First-principles data

formula & case & functional & shortest central atom–ligand distance d(P–F) [Å] & longest P(center)–F(ligand) distance [Å] & smallest fluorine–phosphorus–fluorine angle [°] & largest fluorine–phosphorus–fluorine bond angle [°] \\
\hline
gaseous PF4⁻ & singlet, anion of: phosphorus tetrafluoride & ωB97X-D3(BJ) & 1.621 & 1.754 & 87 & 170 \\